DFT results

compound	system	functional	remark	O K-edge absorption onset shift relative to the same atom without the defect [eV]	O K-edge XAS centroid shift vs. the same atom in the defect-free structure [eV]
amorphous In-Ga oxide (In:Ga = 1:2)	O atom (of a hydroxyl; neighbours Ga at 1.90 Å (which has 4 O), Ga at 1.95 Å (5 O); H at 1.002 Å; 1.0 Å from the defect) at interstitial H (charge +1; as a hydroxyl; nearest metals Ga at 2.2 Å, Ga at 2.4 Å, Ga at 2.5 Å, In at 2.9 Å and Ga at 3.3 Å)	LAK with a full core hole on r2SCAN geometries	such values missed their lab check; a learned potential made the glass	1.47	0.71
amorphous In-Ga-O with In:Ga = 1:5	O atom (neighbours Ga at 1.81 Å (which has 4 O), Ga at 2.03 Å (6 O), Ga at 2.05 Å (5 O), Ga at 2.19 Å (5 O); 2.34 Å from the defect) at an O vacancy (charge +2; the missing O was bonded to 3 Ga; nearest metals Ga at 2.1 Å, Ga at 2.5 Å, Ga at 2.8 Å, Ga at 3.1 Å and Ga at 3.2 Å)	r2SCAN with a full core hole	such values missed their lab check; a learned potential made the glass	-0.55	-0.33
amorphous Ga-Zn-O with Ga:Zn = 1:1	O atom (neighbours Ga at 1.81 Å (which has 4 O), Zn at 1.87 Å (4 O), Zn at 2.07 Å (5 O); 2.63 Å from the defect) at an O vacancy (charge +2; the missing O was bonded to 2 Ga and 2 Zn; nearest metals Ga at 2.2 Å, Zn at 2.4 Å, Zn at 2.5 Å, Ga at 2.6 Å and Ga at 3.2 Å)	r2SCAN with a full core hole	such values missed their lab check; a learned potential made the glass	-0.58	-0.26
amorphous InGaZnO4 of low density (4.75 g/cm³)	O atom (of a hydroxyl; neighbours Ga at 2.04 Å (which has 5 O), In at 2.26 Å (5 O), In at 2.42 Å (6 O); H at 0.976 Å; 0.98 Å from the defect) at interstitial H (charge +1; as a hydroxyl; nearest metals Ga at 2.5 Å, In at 2.8 Å, In at 2.9 Å, In at 3.0 Å and In at 3.0 Å)	LAK with a full core hole on r2SCAN geometries	such values missed their lab check; a learned potential made the glass; includes a lasting rearrangement of the glass	1.92	0.91